| Formula | Case | Functional | Remark | Result |
|---|---|---|---|---|
| CF3C(O)2CHC(O)CF2O(a) → CF2C(O)CHC(CF3)(O)O(a) + O(a) on the Cu(111) facet | - | rev-vdW-DF2 | - | C-O distance in the transition state (breaking bond) 2.44 Å; magnitude of the transition state's imaginary frequency (rigid slab) 95 cm-1; net Bader charge on the adsorbate in the transition state -2.45 e; zero-point correction to the forward barrier -0.06 eV |
| pristine Ru(0001) | Al atom (in CH3Al; bonded to C, and to 3 Ru of the surface) of reacted AlMe2Cl (split into CH3Al (on Ru), CH3 (on Ru) and Cl (on Ru)), coverage 0.99 × 10¹⁴ cm⁻² | r²SCAN ΔSCF on r²SCAN+rVV10 geometries | not checked against measurements; other products may be lower | core-level Al 2p3/2 binding-energy shift (relative to Al bonded to 2 C and Cl in gaseous AlMe2Cl, after adding the adsorbate-free surface's work function) -3.24 eV; initial-state part of the Al 2p3/2 shift (relative to Al bonded to 2 C and Cl in gaseous AlMe2Cl, after adding the adsorbate-free surface's work function) 0.32 eV; final-state (screening) part of the Al 2p3/2 shift (relative to Al bonded to 2 C and Cl in gaseous AlMe2Cl, after adding the adsorbate-free surface's work function) -3.56 eV |
| amorphous In-Ga-Zn oxide (In:Ga:Zn = 1:3:6) | Ga atom (bonded to 5 O; to 4 O without the defect; 2.49 Å from the defect) at interstitial H (charge -1; as a hydroxyl; nearest metals Zn at 2.5 Å, Ga at 2.5 Å, In at 2.6 Å, Zn at 2.6 Å and Zn at 2.9 Å) | DFT (r2SCAN) | not checked against measurements; a learned potential made the glass; metals trap two of the electrons, and in HSE06 such forms are almost never as stable as charge +1; includes a lasting rearrangement of the glass; without the cell's charged background, about 0.2 eV higher per unit of positive charge; with the core hole its sign may differ | initial-state Ga 1s binding-energy shift (relative to its element's mean in the defect-free film) 0.08 eV; initial-state Ga 1s binding-energy shift (relative to the same atom without the defect) -0.23 eV |
| bare Co(0001) surface | bis(cyclopentadienyl)dihydridomolybdenum adsorbed, 0.84 nm² of surface per supercell | RPBE//r²SCAN+rVV10 | not checked against measurements; crowded by its periodic images; the adsorbed molecule has a nearly broken bond | molecular adsorption energy (negative if bound) 0.26 eV |